Computed values

When the second intermediate in the aqueous cleavage of the Si-O bond of SiF2-O in the ring SiF2O(SiH2O)3 (a cluster model of SiO2) by acid hydrolysis with H3O⁺ (3 further explicit waters, etchant at 1 mol/L, associative path; at this point: adduct) is calculated with B3LYP-D4/C-PCM, the Si-O distance (bond to the leaving group) is 1.656 Å.
When the etch step (*N)2(*NH)Si(OCH3) + HF(g) + H2O(g) → (*N)2(*NH)SiF + CH3OH(g) + H2O(g) (HF replacing OCH3, with H2O as the proton's relay) on β-Si$_3$N$_4$(0001) with 6.0 × 10¹⁴ NH$_2$/cm² and 6.0 × 10¹⁴ NH/cm² (lateral cell size: 1.50 nm²) is calculated with rev-vdW-DF2//r2SCAN+rVV10 (remark: r2SCAN+rVV10 missed its lab check on barriers; a lower path may exist), the activation barrier (from the adsorbed state) is 1.66 eV, the transition-state energy (relative to the separated reactants) is 0.40 eV and the reverse barrier (from the adsorbed products) is 1.70 eV.
We ran HISS + one-dimensional multiphonon theory with HSE06 coupling on a F$_\text{i}$ center in zinc-blende Si$_{0.5}$Ge$_{0.5}$ in F$\bar{4}$3m (atomically ordered alloy, net magnetization 0 μB/cell (q = +1), 1 μB/cell (q = 0)) (remark: the same atoms are lower as another defect; one charge is never the lowest (negative U); from an extrapolated curve; near or past the s-wave limit, so it only shows fast capture; such values missed their lab check badly, and real capture can be far faster) and found that its direct multiphonon capture cross-section at 300 K (electron capture at charge +1) is 5.6e-13 cm².
When an In atom (bonded to 4 O; 3.37 Å from the defect) at an O vacancy (charge 0; the missing O was bonded to 2 In and 2 Zn; nearest metals In at 1.7 Å, In at 2.2 Å, Zn at 2.2 Å, Zn at 2.6 Å and In at 3.4 Å) in a-In–Ga–Zn–O with cation ratio In:Ga:Zn = 4:2:3 is calculated with DFT (r2SCAN) (remark: such values missed their lab check, which had only other elements; a learned potential made the glass), the quadrupole coupling C_Q of ¹¹⁵In is -326 MHz and the field-gradient asymmetry η is 0.46.
We ran r2SCAN+rVV10//rev-vdW-DF2 on the cyclo-CH$_2$CH$_2$CH$_2$CHCHCH adsorption structure on Rh(111) (remark: the same calculation in rev-vdW-DF2 missed its lab check; the slab's lower magnetic state isn't used) and found that its formation energy (against CH4(g) and H2(g)) is 4.24 eV.
We ran LAK on r2SCAN geometries on an O atom (bonded to 2 In, 1 Ga and 1 Zn at 1.81 to 2.37 Å) in amorphous InGaZnO4 of low density (5.53 g/cm³) (defect-free, quenched sample 8) (remark: such values missed their lab check; a learned potential made the glass) and found that its quadrupole coupling C_Q of ¹⁷O is 2.31 MHz.
When S at a vacancy trap site in W in Im$\bar{3}$m (sulfur uptake from H$_2$S with H$_2$ evolution, at a site bordered by 9 W, counting the cost of creating the vacancy) is calculated with r2SCAN+rVV10 on rescaled r2SCAN geometries (remark: not checked against measurements), the solution energy (without zero-point energy) is 2.69 eV and the solution energy (with zero-point energy from r2SCAN) is 2.59 eV.
We ran r2SCAN+rVV10 on the reaction Si-O + HBr → Si-Br + H-O of one molecule with one Si-O bond in P-doped silica glass (PSG, atomic P/Si = 1/8, Si$_{32}$P$_4$O$_{74}$ supercell) (pre-reaction complex at a representative 1.61 Å Si–O bond, attacked Si coordinated by 4 O, leaving O by 2 Si at 158° to that bond) (remark: the glass is a bond-switching model) and found that its Bader charge of the attacked Si is 3.28 e, its Bader charge of the leaving O is -1.64 e, its Bader charge of the molecule's Br is -0.23 e and its Bader charge of the transferred H is 0.24 e.
We ran r2SCAN+rVV10 on Sc-substituted Pbca ZrO$_2$ (antipolar orthorhombic), Sc/(all cations) = 6.25%, compensating O vacancy site fraction = 1.56% (epitaxial constraint: polar phase (111), biaxial strain +1%, orientation of lowest energy for this phase, 1 SQS, Zr$_{30}$Sc$_2$O$_{63}$) and found that its mean Bader charge of Sc is 2.12 e, its mean Bader charge of Zr is 2.69 e and its mean Bader charge of O is -1.35 e.
We ran r2SCAN+rVV10 on the reaction Zr* + F* + CH4(g) → Zr(CH3)* + HF(g) at the added Zr atom (originally bonded to 6 F) on β-ZrF$_4$(100) plus one ZrF$_4$ formula unit (in-plane supercell area: 1.54 nm2) (remark: not checked against measurements) and found that its reaction energy of the ligand's uptake is 2.41 eV.
We ran PBEsol on rescaled r2SCAN geometries (VASP) on Ir substituting for Al at an intrinsic stacking fault (ISF) on (111) in Al in Fm$\bar{3}$m (bulk site taken as the zero of energy) (remark: not checked against measurements; a relaxation didn't converge; the reference site may not be converged) and found that its site energy (1.2 Å from the fault's middle, in hexagonal stacking) is 0.097 eV, its site energy (3.5 Å from the fault's middle, in cubic stacking) is 0.135 eV and its site energy (5.8 Å from the fault's middle, in cubic stacking) is -0.084 eV.
We ran rev-vdW-DF2 on SiI2CH3 adsorbed on Si-terminated ZrSi2(021) (axes c < a < b) and found that its shortest bond from adsorbate Si to surface Si is 2.30 Å, its shortest bond from adsorbate I to surface Zr is 3.38 Å, its C-H bond length within the adsorbate is 1.10 Å, its C-Si bond length within the adsorbate is 1.87 Å and its longest Si-I bond length within the adsorbate is 2.56 Å.
We ran rev-vdW-DF2 on Al(CH3)2Cl adsorbed on Al-terminated θ-CuAl2(001) precovered with 15.7 Al per nm² (periodic surface cell of 1.46 square nanometres) and found that its net Bader charge on the adsorbate is -0.29 e, its work function change on adsorption is 0.07 eV and its highest harmonic wavenumber of the adsorbate is 2995 cm-1.
When a Cl atom (bonded to Ta) of intact adsorbed TaCl5 on Ru(0001) (clean surface) (adsorption density 0.99 nm⁻²) is calculated with PBEsol ΔSCF on r2SCAN+rVV10 geometries (remark: its lab check passed, but had no case like this; a charge-transfer final state, so the main line may lie higher), the core-level Cl 2p3/2 binding energy (from the Fermi level, calibrated to one measured line) is 197.82 eV.
We ran LDA on r2SCAN+rVV10 geometries on a polar o-phase (Pca21) ZrO$_2$ (011) film with 8 layers of metal ions and vacuum on both sides (polarization along c, fluorine substituted for oxygen 2:1 on both surfaces, 2 O replaced per surface per 38 Å² cell) (remark: not checked against measurements; includes the effect of the field from its faces' net charge; it may have no barrier to the lower form; only metastable) and found that its excess energy per surface area (mean of both faces, relative to the crystal and free HF and H2O at 0 K) is -0.260 J/m² and its energy relative to the bulk monoclinic (P21/c) phase and free HF and H2O at 0 K is -36.5 meV per cation.
When Zn_Ga at the As core of the 90° Shockley partial dislocation in GaAs in F$\bar{4}$3m (Burgers vector 1/6⟨112⟩, line along ⟨110⟩, glide plane (111), core structure: glide set, with the double-period reconstruction, one defect per 16.0 Å of line) is calculated with DFT (r2SCAN), the distance from Zn to its nearest atom (in the bulk, charge -1) is 2.43 Å and the Löwdin charge of Zn (in the bulk, charge -1) is 1.26 e.
When one Ni atom on free-standing pristine monolayer 1H-WS2 is calculated with r2SCAN+rVV10 (remark: this method missed its lab check), the binding energy (at its deepest site, against the free atom, positive if bound) is 2.99 eV, the energy relative to the free atom (at the transition state for passing through) is 0.83 eV, the energy relative to bulk Ni (at its deepest site) is 1.85 eV and the energy relative to bulk Ni (at the transition state for passing through) is 5.68 eV.
We ran PBE0-D3(BJ)//ωB97X-D3(BJ) on the gas-phase dissociative electron attachment e⁻ + ZnH(NEtMe) → Zn(NEtMe) + H⁻ (remark: not checked against measurements) and found that its thermochemical threshold energy at 0 K is 2.78 eV.
When the surface reaction cyclo[CH(SiH$_3$)CHCHCHCH]* → (C5H5)* + SiH$_3$* over the Si-terminated (110) plane of Mo$_3$Si is calculated with r2SCAN+rVV10//rev-vdW-DF2 (remark: not checked against measurements), the reaction energy (each species adsorbed separately) is -0.01 eV.
We ran detailed balance with unit sticking on rev-vdW-DF2 on HCN adsorbed on N/Ti-terminated TiN(100) (remark: this method missed its lab check on binding energies) and found that its log10 of the desorption rate constant in s⁻¹ (200 °C) is 10.0, its log10 of the desorption rate constant in s⁻¹ (300 °C) is 11.1 and its log10 of the desorption rate constant in s⁻¹ (400 °C) is 11.9.
We ran DFT (r2SCAN) on a freestanding 1.06-nm-thick (110)-oriented thin film of IrAl in Pm$\bar{3}$m (thickness: 5 atomic layers, top-side adsorbate: ordered O at 7.9 atoms/nm², temperature: 300 K, transport direction: [1$\bar{1}$0]) (remark: not checked against measurements) and found that its ballistic conductance per width (Fermi level shifted by -0.2 eV) is 3.93 G₀/nm, its ballistic conductance per width (Fermi level shifted by -0.1 eV) is 4.03 G₀/nm, its ballistic conductance per width (Fermi level shifted by +0.1 eV) is 3.85 G₀/nm and its ballistic conductance per width (Fermi level shifted by +0.2 eV) is 3.75 G₀/nm.
When an In atom (bonded to 5 O and 1 H; to 6 O without the defect; 2.13 Å from the defect) at an O vacancy holding two H (charge 0; as two H on metals; the missing O was bonded to 4 In; nearest metals In at 2.1 Å, In at 2.2 Å, In at 2.6 Å, In at 2.6 Å and In at 3.5 Å) in amorphous indium gallium oxide with an atomic In:Ga ratio of 2:1 is calculated with DFT (r2SCAN) (remark: not checked against measurements; a learned potential made the glass; with the core hole its sign may differ), the initial-state In 1s binding-energy shift (relative to its element's mean in the defect-free film) is 0.46 eV and the initial-state In 1s binding-energy shift (relative to the same atom without the defect) is 0.69 eV.
When P migration by the vacancy mechanism in MnP-type NiSi in Pnma (path: the lowest for long-range travel, on Si's site, paired with a vacancy of Si) is calculated with RPBE (remark: a rival form or path lies close; not checked against measurements), the lowest principal value of the saddle's elastic dipole less the ground state's orientation average (positive if it expands the crystal) is 2.0 eV, the middle principal value of the saddle's elastic dipole less the ground state's orientation average (positive if it expands the crystal) is 6.1 eV and the highest principal value of the saddle's elastic dipole less the ground state's orientation average (positive if it expands the crystal) is 8.0 eV.
When an isolated pair of neutral Si and Fe atoms (lowest electronic state found, relative to the separate atoms) is calculated with scalar-relativistic Hartree-Fock (remark: not checked against measurements), the interaction energy (0.5 Å apart) is 745.0 eV, the interaction energy (0.6 Å apart) is 434.3 eV, the interaction energy (0.7 Å apart) is 266.5 eV, the interaction energy (0.8 Å apart) is 161.8 eV, the interaction energy (0.9 Å apart) is 98.87 eV and the interaction energy (1 Å apart) is 61.87 eV.